DFT results

Au interstitial in a-InGaZnO<sub>4</sub>, E<sub>F</sub> − E<sub>VBM</sub> = E<sub>g</sub>/2; PBEsol on r2SCAN geometries (remark: not checked against measurements; a learned potential made the glass); ground-state charge state: 1 e